Simulation summary

Compound, Symmetry, Case, Functional, Remark, Result
Al2NP, P3m1, "germanium substitutional on phosphorus, on 1 of 9 sublattice sites", HSE06, doubtful, total magnetic moment per cell 0.250 Bohr magnetons; maximum local spin moment 0.064 Bohr magnetons
Ca2AuN, P21/m, "carbon substitutional on nitrogen, on 1 of 8 sublattice sites", GGA-PBEsol, "doubtful: the moment doesn't fit the electron count, so bands are partly filled on this k-mesh", total magnetic moment per cell 0.770 Bohr magnetons; maximum local spin moment 0.336 Bohr magnetons
Fe7Co, Im-3m, "neutral iron vacancy defect (next to 2 Co and 6 Fe), 32 atoms/cell", GGA-PBE, doubtful, total magnetic moment per cell 73.53 Bohr magnetons
alpha-quartz GeO2, P3121, "hydrogen substitutional on oxygen, on 1 of 18 sublattice sites", GGA-PBEsol, -, total magnetic moment per cell 1 Bohr magnetons; maximum local spin moment 0.100 Bohr magnetons